DFT results

1. NaBaZrBiO6 (P42/mmc, #131): MACE-MPA-0+D3(BJ) (machine-learned potential) highest phonon frequency at q = 0 for the cell used in the calculation 769.7 1/cm, energy relative to the ordered F-43m structure 0.254 meV/atom
2. ZnCdCu2F8 (Cccm, #66): SevenNet-0 (machine-learned potential) highest phonon frequency at q = 0 for the cell used in the calculation 460.2 1/cm, energy relative to the ordered I422 structure -2.329 meV/atom
3. Fe (I4/mmm), +0.8% biaxial strain in the (001) plane: EAM (force field) (remark: doubtful: it relaxed to a cell whose proportions differ from the given one's by over 8%) highest phonon frequency at q = 0 for the cell used in the calculation 269.8 1/cm, energy relative to the unstrained structure 0.013 meV/atom, average in-plane normal stress (+ tensile, − compressive) -0.109 GPa
4. nickel(II) oxide (R-3m, #166), +5.4% shear strain between [11-20] and [1-100]: rigid-ion Morse (force field) highest phonon frequency at q = 0 for the cell used in the calculation 725.0 1/cm, energy relative to the unstrained structure 9.728 meV/atom, stress in shear 6.279 GPa
5. cadmium oxide, two-dimensional structure, +1.2% biaxial strain in its plane: SevenNet-l3i5 (machine-learned potential) (remark: doubtful: the cell's symmetry or starting geometry may have kept it from a lower structure) highest phonon frequency at q = 0 for the cell used in the calculation 451.4 1/cm, energy relative to the unstrained structure 7.109 meV/atom, average in-plane stress (tensile positive) -0.285 N/m
6. magnesium oxide (P4/mmm, #123): vdW-DF2 highest phonon frequency at q = 0 for the cell used in the calculation 620.5 1/cm
7. indium (R-3m, #166): PET-OMat-S (machine-learned potential) (remark: doubtful) highest phonon frequency at q = 0 for the cell used in the calculation 100.3 1/cm
8. Tl2Ga2SeTe3 (Cmmm, #65): PET-OMat-S (machine-learned potential) highest phonon frequency at q = 0 for the cell used in the calculation 235.8 1/cm, energy relative to the ordered Fmm2 structure -0.304 meV/atom